Computed values

[r2SCAN] orthorhombic Nb3N [Pnma], isolated F impurity: ΔH_sol(F on N site) = -1.61 eV, ΔH_sol(F on N site) at saturation = 2.63 eV, misfit volume of substitutional fluorine on the nitrogen sublattice = 2.8 Å^3